First-principles data

Formula & Case & Method & Remark & (0/2+) charge transition level below the CBM [eV] & (+2/0) charge transition level below the conduction band minimum, after any downhill hop in each charge state [eV] \\
\hline
V_O filled by two H in low-density amorphous InGaZnO₄ (mass density 4.75 g/cm³) & site mean & HSE06 hybrid DFT & a learned potential made the glass; not checked against measurements; the RPA puts such levels lower in energy & -0.12 & -0.10 \\